Calculated properties

formula, space group, case, functional, result
RuCo₂Ni₂Al₅ (112̄0) surface, "Cm, no. 8", slab thickness = 6.1 Å, HISS, DOS near E_F (about ±0.2 eV) 0.254 states/eV per atom; spin polarization around the Fermi energy 0.60 %; largest local magnetic moment (spin contribution) 1.758 μB
TiGe, "Cmcm, no. 63", -, vdW-DF2, DOS near E_F (about ±0.2 eV) 0.534 states/eV per atom; average Fermi velocity 2.638 10⁵ m/s
MgLaPt (100) surface, "P4/nmm, no. 129", slab thickness = 6.3 Å, PBEsol, DOS near E_F (about ±0.2 eV) 0.975 states/eV per atom
HfZrMoIr (110) surface, "F4̄3m, no. 216", slab thickness = 9.2 Å, PBEsol, DOS near E_F (about ±0.2 eV) 1.066 states/eV per atom
Zr3FeAl3Si2, P-62m, "(10-10) surface, 17.1 Å film", r2SCAN, DOS near E_F (about ±0.2 eV) 0.475 states/eV per atom
Ti₃RuZn₂ (101) surface, "P4/mmm, no. 123", slab thickness = 8.8 Å, HISS, DOS near E_F (about ±0.2 eV) 0.374 states/eV per atom
CuO (100) surface, "I4/m, no. 87", slab thickness = 3.4 Å, r2SCAN, DOS near E_F (about ±0.2 eV) 0.610 states/eV per atom
V₃Mo₈ (100) surface, "C2/m, no. 12", slab thickness = 9.4 Å, BEEF-vdW, DOS near E_F (about ±0.2 eV) 0.845 states/eV per atom